First-principles data

Formula & Symmetry & System & Functional & Remark & Effective activation energy at 300 °C of diffusion by the divacancy, formation plus migration (along b) [eV] \\
\hline
Al$_6$Re & Cmcm, No. 63 & 0.2 at.% excess Re & RPBE + dilute-defect thermodynamics & the same calculation in r2SCAN missed its lab check on diffusion in compounds; a lower path may exist; may depend on the cell's size & 6.45 \\